r²SCAN gives Al1 La1 Rh1 (Pnma, no. 62) a La 5d contribution to N(EF) in states per eV per La atom of 0.56, a La 4f contribution to N(EF) in states per eV per La atom of 0.077, a Rh 4d contribution to N(EF) in states per eV per Rh atom of 0.33 and an Al 3p contribution to N(EF) in states per eV per Al atom of 0.44.

r²SCAN gives Sr2ScPt7P3 (I-4m2) a Sr 4d contribution to N(EF) in states per eV per Sr atom of 0.16, a Sc 3d contribution to N(EF) in states per eV per Sc atom of 0.12, a Pt 5d contribution to N(EF) in states per eV per Pt atom of 0.30 and a P 3p contribution to N(EF) in states per eV per P atom of 0.30.

r²SCAN gives O6 Sc1 Sr2 Ti1 (C2/m, no. 12) a Sr 4d contribution to N(EF) in states per eV per Sr atom of 0.042, a Sc 3d contribution to N(EF) in states per eV per Sc atom of 0.015, a Ti 3d contribution to N(EF) in states per eV per Ti atom of 0.012 and an O 2p contribution to N(EF) in states per eV per O atom of 0.59.

r²SCAN predicts that AgAu9Sn2 (P-1) has an Ag 4d contribution to N(EF) in states per eV per Ag atom of 0.043, an Au 5d contribution to N(EF) in states per eV per Au atom of 0.088, a Sn 5s contribution to N(EF) in states per eV per Sn atom of 0.076 and a Sn 5p contribution to N(EF) in states per eV per Sn atom of 0.55.

r2SCAN+rVV10 gives Laves phase CsBi2 a Bi 6s contribution to N(EF) in states per eV per Bi atom of 0.030 and a Bi 6p contribution to N(EF) in states per eV per Bi atom of 0.57.

r²SCAN predicts that Al3 Ca1 Zn2 (P6/mmm, no. 191) has a Ca 3d contribution to N(EF) in states per eV per Ca atom of 0.40, a Zn 3d contribution to N(EF) in states per eV per Zn atom of 0.016 and an Al 3p contribution to N(EF) in states per eV per Al atom of 0.32.

r²SCAN gives C1 S2 V6 (C2/m, no. 12) a V 3d contribution to N(EF) in states per eV per V atom of 0.87, a C 2p contribution to N(EF) in states per eV per C atom of 0.052 and a S 3p contribution to N(EF) in states per eV per S atom of 0.077.

r²SCAN gives B2 PuAs a Pu 6d contribution to N(EF) in states per eV per Pu atom of 0.21, a Pu 5f contribution to N(EF) in states per eV per Pu atom of 1.21, an As 4s contribution to N(EF) in states per eV per As atom of 0.001 and an As 4p contribution to N(EF) in states per eV per As atom of 0.065.

r²SCAN gives Al1 Sc1 Ti1 (P6_3/mmc, no. 194) a Sc 3d contribution to N(EF) in states per eV per Sc atom of 0.31, a Ti 3d contribution to N(EF) in states per eV per Ti atom of 0.79 and an Al 3p contribution to N(EF) in states per eV per Al atom of 0.090.

r²SCAN predicts that Mg8AgZn2 (Immm) has an Ag 4d contribution to N(EF) in states per eV per Ag atom of 0.022 and a Zn 3d contribution to N(EF) in states per eV per Zn atom of 0.003.

r²SCAN gives Co4RhAl5 (P4/mmm) a Co 3d contribution to N(EF) in states per eV per Co atom of 0.37, a Rh 4d contribution to N(EF) in states per eV per Rh atom of 0.15 and an Al 3p contribution to N(EF) in states per eV per Al atom of 0.10.

r²SCAN predicts that La3IrAu (Cmcm) has a La 5d contribution to N(EF) in states per eV per La atom of 0.98, a La 4f contribution to N(EF) in states per eV per La atom of 0.11, an Ir 5d contribution to N(EF) in states per eV per Ir atom of 0.15 and an Au 5d contribution to N(EF) in states per eV per Au atom of 0.061.